Q: What does LDA (SIESTA, on a learned potential's structure, single-ζ) give for the (10-11) ruthenium grain boundary containing an interstitial sulfur impurity in cavity 2?
A: The specific resistance γ_R is 0.6778 fΩ m².

Q: What does LDA (SIESTA, on a learned potential's structure, single-ζ) give for the Mo Σ5(310) GB with two S interstitials (sites 1 and 2)?
A: The specific resistance γ_R is 1.726 fΩ m².

Task: estimate the LDA (SIESTA, on a learned potential's structure, single-ζ) result for the (10-11) ruthenium grain boundary containing an interstitial oxygen impurity in cavity 3.
Answer: specific resistance γ_R 0.5794 fΩ m²

Q: What does LDA (CP2K, unrelaxed, minimal basis) give for the Si-doped Ir Σ19(331) grain boundary (interstitial site 1)?
A: The specific resistance γ_R is 0.496 fΩ m².

Q: What does LDA (SIESTA, unrelaxed, minimal basis) give for a GB in Ru with boundary plane (21-30)?
A: The specific resistance γ_R is 0.3991 fΩ m².

Task: estimate the LDA (CP2K, unrelaxed, minimal basis) result for a Σ11(332) grain boundary in Mo with its roomy atom taken out.
Answer: specific resistance γ_R 0.598 fΩ m²

Q: What does LDA (SIESTA, on a learned potential's structure, single-ζ) give for Σ9(221) Cu with C_i at GB site 1 and C_Cu at the loose GB site?
A: The specific resistance γ_R is 1.053 fΩ m².

Q: What does LDA (CP2K, on a learned potential's structure) give for a Σ19(331) boundary in iridium with chlorine replacing the host atom at the tight site?
A: The specific resistance γ_R is 1.039 fΩ m².